Computed values

PBEsol, quasi-harmonic to first order gives cubic K$_{2}$LiAlF$_{6}$ (Fm$\bar{3}$m) an α$_{L}$ (directional mean, 300 K, PBEsol) of 37.2 ppm/K and a PBEsol Grüneisen parameter γ at 300 K of 1.89.
PBEsol, quasi-harmonic to first order predicts that Pd4Sn7Bi (P-43m) has an α$_{L}$ (directional mean, 300 K, PBEsol) of 14.0 ppm/K, a PBEsol mean coefficient of linear thermal expansion (CLTE) between 300 and 1000 K of 14.4 ppm/K, a PBEsol Grüneisen parameter γ at 300 K of 2.12 and a (∂P/∂T)_V at 300 K from PBEsol of 3.79 MPa/K.
PBEsol, quasi-harmonic to first order gives NaCl-type caesium fluoride an α$_{L}$ (directional mean, 300 K, PBEsol) of 37.9 ppm/K, a PBEsol Grüneisen parameter γ at 300 K of 1.84 and a (∂P/∂T)_V at 300 K from PBEsol of 2.79 MPa/K. Experimentally, CsF (Fm-3m) has a linear thermal expansion coefficient of 31.7 10⁻⁶/K (B1, 303 to 348 K) and a Grüneisen parameter of 1.49 (expansion).
PBEsol, quasi-harmonic to first order predicts that Hf3EuLaN5 (R3m) has an α$_{L}$ (directional mean, 300 K, PBEsol) of 7.4 ppm/K, a PBEsol mean coefficient of linear thermal expansion (CLTE) between 300 and 1000 K of 8.5 ppm/K, a PBEsol Grüneisen parameter γ at 300 K of 1.72 and a (∂P/∂T)_V at 300 K from PBEsol of 4.48 MPa/K.
PBEsol, quasi-harmonic to first order gives Ra$_{2}$YTaO$_{6}$ (Fm$\bar{3}$m) an α$_{L}$ (directional mean, 300 K, PBEsol) of 7.1 ppm/K, a PBEsol mean coefficient of linear thermal expansion (CLTE) between 300 and 1000 K of 8.0 ppm/K, a PBEsol Grüneisen parameter γ at 300 K of 1.36 and a (∂P/∂T)_V at 300 K from PBEsol of 3.10 MPa/K.
PBEsol, quasi-harmonic to first order gives K2NiF4-type Rb2MgF4 (I4/mmm) an α$_{L}$ (directional mean, 300 K, PBEsol) of 26.7 ppm/K, a PBEsol Grüneisen parameter γ at 300 K of 1.43 and a (∂P/∂T)_V at 300 K from PBEsol of 3.28 MPa/K.
PBEsol, quasi-harmonic to first order gives BaPbAu$_{4}$S$_{4}$ (C2) an α$_{L}$ (directional mean, 300 K, PBEsol) of 13.3 ppm/K, a PBEsol mean coefficient of linear thermal expansion (CLTE) between 300 and 1000 K of 13.6 ppm/K and a PBEsol Grüneisen parameter γ at 300 K of 0.68.
PBEsol, quasi-harmonic to first order gives Na3AgO2 (Ibam) an α$_{L}$ (directional mean, 300 K, PBEsol) of 23.7 ppm/K and a PBEsol Grüneisen parameter γ at 300 K of 1.46.
PBEsol, quasi-harmonic to first order predicts that Cs$_{2}$Ba$_{3}$GeCl$_{4}$ (Immm) has an α$_{L}$ (directional mean, 300 K, PBEsol) of 33.5 ppm/K, a PBEsol Grüneisen parameter γ at 300 K of 1.75 and a (∂P/∂T)_V at 300 K from PBEsol of 1.93 MPa/K.